Q: What does HSE03 give for Pb2GeBr6 (P-31m, #162)?
A: The calculated minimum direct band gap is 2.779 eV and the hole effective mass (harmonic mean over directions) is 0.952 m0.

Q: What does r²SCAN+rVV10 give for Ni8N (Fm-3m, #225)?
A: The net magnetic moment μ is 0.41 μ_B/atom.

Task: estimate the DFT-r2SCAN result for a neutral Zr vacancy (site 3 of 3) in HfZr3S4Se4 (P1) (24-atom cell, from the pure elements) (remark: doubtful: it includes the strain energy of another functional's geometry).
Answer: energy of formation 7.14 eV

Task: estimate the revTPSS result for the (11-20) surface of wurtzite aluminium phosphide (15.4 Å slab).
Answer: ionization potential (IP) 5.71 eV

Q: What does SCAN+rVV10 give for the (10-11) surface of Pt2Te (P63/mmc, #194) (12.6 Å slab) (remark: doubtful: it includes the strain energy of another functional's geometry)?
A: The surface formation energy is 1.38 J/m^2.

Q: What does MVS give for the (11-20) surface of Hf4C2SbAs (P-6m2, #187) (8.4 Å slab)?
A: The calculated bandgap energy is 0.00 eV.

Task: estimate the r²SCAN+rVV10 result for Y3Ni2Si2 (Immm, #71).
Answer: mean atomic volume 19.9 Å3/atom

Task: estimate the DFT-PBEsol result for HfZrCS (R3m).
Answer: mean atomic volume 14.7 Å3/atom

Q: What does DFT-r2SCAN give for La8Pt2Se2TeS3 (C2/m)?
A: The calculated bandgap energy is 0.00 eV.

Task: estimate the DFT-HSE06 result for LiBa2RuO6 (Fm-3m, #225).
Answer: N(E) within ~0.4 eV of E_F 0.290 states/eV per atom, spin polarisation in the vicinity of the Fermi level 99.01 % and maximum local spin moment 0.699 Bohr magnetons

Q: What does DFT-r2SCAN give for Fe incorporated on the Ru sublattice (Fe(Ru)) in RuCuO4 (Pnc2, #30) (substituted fraction x = 1/4)?
A: The maximum local spin moment is 2.414 Bohr magnetons.

Task: estimate the DFT-r2SCAN result for a neutral Te monovacancy (V(Te)) (next to 2 Hg and 2 Zn) in ordered Hg0.5Zn0.5Se0.5Te0.5 (Pm, #6) (24-atom supercell).
Answer: average outward movement of the atoms coordinating the defect site -0.161 angstrom and max. displacement of host atoms 0.818 angstrom

Q: What does vdW-DF3-opt1 give for V4WRu (P4/mmm, #123)?
A: The N(E) within ~0.2 eV of E_F is 0.581 states/eV per atom.

Q: What does WC give for the (101) surface of BaMgAu (P4/nmm, #129) (11.9 Å slab) (remark: doubtful: it includes the strain energy of another functional's geometry)?
A: The surface formation energy is 0.67 J/m^2.

Q: What does vdW-DF-C09 give for a (010) film of IrNiO4 (~12 Å thick ({110} of the parent tetragonal lattice))?
A: The net magnetic moment μ is 0.15 μ_B/atom.

Task: estimate the DFT-PBEsol result for the (100) surface of Sc5Co2In4 (Pbam) (3.7 Å film).
Answer: net magnetic moment μ 0.11 μ_B/atom